## As2S2Se, lead replacing arsenic (site 2 of 2) in a sheet, 1 out of 8
HSE06 hybrid DFT results
remark: doubtful
work function: 6.2 eV

## monoclinic PdTe2O5 (C2/c), niobium replacing tellurium, 1 out of 8
vdW-DF3-opt1 results
remark: doubtful: it includes the strain energy of another functional's geometry
substitution energy: -4.8 eV

## 9R Li (R-3m), (0001) surface, 22.3 Å film
r2SCAN meta-GGA results
surface energy: 0.5 J/m²

## rhombohedral Cd2Hg2STe3(11-20) surface (R3m), 4.5 Å thick film
DFT (PBEsol) results
ionization energy: 5.3 eV

## WMo4N5 (P-6m2), C substituting for N (site 3 of 3), 1 in 20
r2SCAN meta-GGA results
lattice constant a: 2.865 Å
lattice constant c: 14.23 Å
mean distance from the doped site to its 6 nearest neighbours: 2.177 Å
change in volume per atom: 0.110 %

## cubic RhPdCuAl (F-43m), neutral rhodium on the palladium site, 32-atom supercell, elemental reference states
r2SCAN meta-GGA results
formation energy: 0.3 eV

## Cr3Si-type Mo3Si, lanthanum replacing molybdenum, 1 out of 24
PET-OMat-S (machine-learned potential) results
substitution energy: 3.8 eV

## hexagonal Zr3Ti3Ge2Si (P-62m)
PET-MAD-S 1.6 (machine-learned potential) results
elastic constant C44: 76.92 GPa
Poisson's ratio (Hill average): 0.260
longitudinal speed of sound in a polycrystal: 5.653 km/s
transverse speed of sound in a polycrystal: 3.220 km/s
elastic Debye temperature: 405.3 K